Simulation summary

hexagonal GaN, cadmium–magnesium complex (Cd(Ga)–Mg(Ga)), net magnetization 2 μB (q = 0), 1 μB (q = -1); DD-r2SCAN; (0/-) acceptor level above the valence band 0.59 eV; (0/-) acceptor level below the conduction band 3.10 eV
HfO2 in Pca21, N on O's site next to Sr on Hf's site, in its lowest form at each charge; DFT (r2SCAN) (remark: not checked against measurements); (0/-) acceptor level above the valence band 1.42 eV; linear pressure coefficient of ε(0/-1) − E_VBM -14 meV/GPa; pressure coefficient of the energy separation from the (0/-1) level up to the CBM 25 meV/GPa
BN in F-43m, Mg on B's site next to Mg on B's site, in its lowest form at each charge; DD-r2SCAN (remark: not checked against measurements); (0/-) acceptor level above the valence band 0.81 eV; linear pressure coefficient of ε(0/-1) − E_VBM 2 meV/GPa; pressure coefficient of the energy separation from the (0/-1) level up to the CBM 2 meV/GPa
Mn atom inserted into amorphous Si₂N₂O, mean over the most stable site of each cell; DFT (r2SCAN) (remark: not checked against measurements; a learned potential made the glass; the guest binds to a flaw of the glass in some cells); (2+/+) double donor level above the valence band 1.26 eV; (+/0) donor level above the valence band 1.32 eV
Sn atom inserted into amorphous Si₂N₂O, mean over the most stable site of each cell; r2SCAN+rVV10 on r2SCAN geometries (remark: not checked against measurements; a learned potential made the glass; the guest binds to a flaw of the glass in some cells); (2+/0) transition level above the valence band 1.14 eV
c-Si, selenium–chlorine complex (Se(Si)–Clᵢ), lowest-energy configuration for each charge state; hybrid DFT (HSE06); (+/0) donor level above the valence band 1.08 eV; linear pressure coefficient of ε(+1/0) − E_VBM -12 meV/GPa; pressure coefficient of the energy separation from the (+1/0) level up to the CBM -5 meV/GPa
HfZrO4 in Pc, Sb on Hf's site, net spin 1 μB at charge 0 and 0 μB at charge -1; DFT (r2SCAN) (remark: one charge is never the lowest (negative U); this method missed its lab check); (0/-) acceptor level above the valence band 2.23 eV; (0/-) acceptor level below the conduction band 2.24 eV
Si₂CN₄ in Aea2, No. 41, interstitial molybdenum atom; r2SCAN with HSE06 band edges (remark: a lower state may be missing; less sure for a partly filled d or f shell; the host's gap may be too narrow); (+/0) donor level above the valence band 2.14 eV; (+/0) donor level below the conduction band 3.63 eV; (0/-) acceptor level above the valence band 3.73 eV; (0/-) acceptor level below the conduction band 2.04 eV
yttrium aluminum garnet (Y₃Al₅O₁₂), substitutional chromium on the yttrium site; DD-RSH-CAM (remark: less sure for a partly filled d or f shell; the host's gap may be too wide; this method missed its lab check); (2+/0) transition level above the valence band 1.65 eV; (2+/0) transition level below the conduction band 6.43 eV; (0/-) acceptor level above the valence band 4.73 eV; (0/-) acceptor level below the conduction band 3.35 eV
Zn on Sn's site beside a vacancy of S in free-standing monolayer 1T-SnS2; dielectric-dependent range-separated hybrid r2SCAN (remark: the same atoms are lower as another defect; an unsure charge correction; such values missed their lab check); (2+/0) transition level above the valence band 1.06 eV; (2+/0) transition level below the conduction band 2.53 eV; absolute (+2/0) transition level (vacuum level = 0) -6.97 eV
interstitial Ti atom in organosilicate glass (SiCOH) with a single methyl group per Si, mean over the most stable site of each cell; r2SCAN+rVV10 on r2SCAN geometries (remark: not checked against measurements; the glass is a bond-switching model); (2+/+) double donor level above the valence band 2.28 eV; (+/0) donor level above the valence band 3.14 eV
Te adatom on free-standing monolayer 2H-WSe₂; r2SCAN+rVV10 (remark: depends on the cell's size; such values missed their lab check); (+/0) donor level above the valence band -0.28 eV; (+/0) donor level below the conduction band 1.99 eV; absolute (+1/0) transition level (vacuum level = 0) -5.63 eV
rutile SnO₂, substitutional manganese on the tin site, net magnetization 4 μB (q = +1), 3 μB (q = 0); hybrid DFT (HSE06); (+/0) donor level above the valence band 0.29 eV; (+/0) donor level below the conduction band 2.57 eV
ordered In₀.₂₅Al₀.₇₅As in P4̄3m, No. 215, substitutional iridium on the indium site, chemically ordered alloy; hybrid DFT (HSE06) (remark: spin-orbit coupling matters here, and is left out; less sure for a partly filled d or f shell); (+/0) donor level above the valence band 0.77 eV; (+/0) donor level below the conduction band 1.38 eV; (0/-) acceptor level above the valence band 1.13 eV; (0/-) acceptor level below the conduction band 1.02 eV
quartz (SiO₂) in P3₂21, No. 154, phosphorus–hydrogen complex (P(Si)–Hᵢ), μ_tot(q = +1) = 1 μB, μ_tot(q = 0) = 0 μB, q = 0 in a metastable atomic configuration; DD-r2SCAN (remark: it has rearranged away from the named sites; one charge is never the lowest (negative U)); (+/0) donor level above the valence band 4.56 eV; (+/0) donor level below the conduction band 6.02 eV
zinc-blende CdTe in F4̄3m, No. 216, interstitial phosphorus atom; r2SCAN+rVV10 with HSE06 band edges (remark: a lower state may be missing; spin-orbit coupling matters here, and is left out; a charge may not be stable); (2+/+) double donor level above the valence band 0.03 eV; (2+/+) double donor level below the conduction band 1.55 eV
Al₇BN₈ in Cm, No. 8, substitutional cerium on the aluminum site, ordered-alloy cell, site 4b, N coordination number 4, mean interatomic distance to these N atoms 1.90 Å; r2SCAN with HSE06 band edges (remark: less sure for a partly filled d or f shell; the host's gap may be too narrow; not checked against measurements); (2+/+) double donor level above the valence band 0.58 eV; (2+/+) double donor level below the conduction band 4.50 eV; (+/0) donor level above the valence band 3.05 eV; (+/0) donor level below the conduction band 2.03 eV; (0/-) acceptor level above the valence band 4.48 eV; (0/-) acceptor level below the conduction band 0.61 eV
zinc-blende GaAs in F-43m, C on As's site next to a vacancy of Ga, net spin 0 μB at charge 0 and 1 μB at charge -1, in a metastable form at charge -1; HISS (remark: the same atoms are lower as another defect; the pair isn't bound at some charges; this method missed its lab check); (0/-) acceptor level above the valence band 1.37 eV; (0/-) acceptor level below the conduction band 0.35 eV
argutite (GeO₂), substitutional aluminum on the germanium site, net magnetization 1 μB (q = 0), 0 μB (q = -1); DD-r2SCAN; (0/-) acceptor level above the valence band 0.92 eV; (0/-) acceptor level below the conduction band 4.08 eV
wurtzite AlN in P6₃mc, No. 186, lithium–magnesium complex (Li(Al)–Mg(Al)), lowest-energy configuration for each charge state; hybrid DFT (HSE06) (remark: the spin is unsure; its two charges lie on unlike sites or axes; not checked against measurements); (0/-) acceptor level above the valence band 0.92 eV; linear pressure coefficient of ε(0/-1) − E_VBM -1 meV/GPa; pressure coefficient of the energy separation from the (0/-1) level up to the CBM 44 meV/GPa
an extra Co atom in amorphous SiO2 with one OH group to six Si, mean over cells' lowest sites; r2SCAN+rVV10 on r2SCAN geometries (remark: not checked against measurements; the glass is a bond-switching model); (2+/+) double donor level above the valence band 2.29 eV; (+/0) donor level above the valence band 3.08 eV; (0/-) acceptor level above the valence band 4.76 eV
baddeleyite (ZrO₂), substitutional sulfur on the oxygen site, Wyckoff 4e, neighbour shell 3 × Zr + 1 × O, d_avg = 2.21 Å; hybrid DFT (HSE06) (remark: an unsure finite-size correction; the host's gap may be too narrow); (6+/4+) transition level above the valence band 1.26 eV
zincite (ZnO), copper–tin complex (Cu(Zn)–Sn(Zn)), lowest-energy configuration for each charge state; HSEsol (remark: its two charges lie on unlike sites or axes; not checked against measurements); (2+/+) double donor level above the valence band 1.67 eV; linear pressure coefficient of ε(+2/+1) − E_VBM -2 meV/GPa; pressure coefficient of the energy separation from the (+2/+1) level up to the CBM 17 meV/GPa
an extra Co atom in amorphous La2O3, mean over cells' lowest sites; HSE06 on r2SCAN geometries (remark: not checked against measurements; a learned potential made the glass; charge or spin leaves the guest in some cells); (3+/2+) triple donor level above the valence band 1.04 eV
Ni atom inserted into amorphous Si₄O₅N₂, mean over the most stable site of each cell; r2SCAN+rVV10 on r2SCAN geometries (remark: not checked against measurements; a learned potential made the glass); (2+/+) double donor level above the valence band 0.59 eV; (+/0) donor level above the valence band 1.78 eV; (0/-) acceptor level above the valence band 2.61 eV
Pd atom inserted into amorphous HfO₂, mean over the most stable site of each cell; DFT (r2SCAN) (remark: not checked against measurements; a learned potential made the glass; an electronic state is unsure); (0/-) acceptor level above the valence band 3.85 eV
luzonite Ga3AlAs4 in P-43m, Ca on Al's site, an ordered alloy; r2SCAN with HSE06 band edges + a polaron self-interaction correction (remark: not converged with the cell's size; may be too deep; this method missed its lab check); (0/-) acceptor level above the valence band 0.32 eV; (0/-) acceptor level below the conduction band 1.35 eV
BiSbTe₃ in P2/m, No. 10, substitutional vanadium on the bismuth site, chemically ordered alloy; r2SCAN+rVV10 with HSE06 band edges (remark: an unsure finite-size correction; spin-orbit coupling matters here, and is left out; less sure for a partly filled d or f shell; this method missed its lab check); (0/-) acceptor level above the valence band 0.11 eV; (0/-) acceptor level below the conduction band 0.50 eV
zinc-blende SiGe in F-43m, C on Si's site next to a vacancy of Ge, an ordered alloy, net spin 1 μB at charge -1 and 0 μB at charge -2; hybrid DFT (HSE06) (remark: the same atoms are lower as another defect); (-/2-) double acceptor level above the valence band 0.85 eV; (-/2-) double acceptor level below the conduction band 0.24 eV
wurtzite BeO, substitutional gadolinium on the beryllium site; DD-RSH-CAM (remark: the host's gap may be too wide; this method missed its lab check; 4f levels left out); (0/-) acceptor level above the valence band 9.61 eV; (0/-) acceptor level below the conduction band 2.06 eV; (-/2-) double acceptor level above the valence band 9.96 eV; (-/2-) double acceptor level below the conduction band 1.70 eV; (2-/3-) triple acceptor level above the valence band 10.27 eV; (2-/3-) triple acceptor level below the conduction band 1.39 eV
HfSiO4 in I41/amd, Ti on Hf's site next to a vacancy of O, in its lowest form at each charge; DFT (r2SCAN) (remark: its two charges lie on unlike sites or axes; not checked against measurements); (2+/+) double donor level above the valence band 2.50 eV; linear pressure coefficient of ε(+2/+1) − E_VBM 15 meV/GPa; pressure coefficient of the energy separation from the (+2/+1) level up to the CBM 10 meV/GPa
hexagonal La2O3 in P-3m1, Hf on La's site next to Y on La's site, in its lowest form at each charge; DFT (r2SCAN) (remark: not checked against measurements); (0/-) acceptor level above the valence band 4.13 eV; linear pressure coefficient of ε(0/-1) − E_VBM 16 meV/GPa; pressure coefficient of the energy separation from the (0/-1) level up to the CBM -14 meV/GPa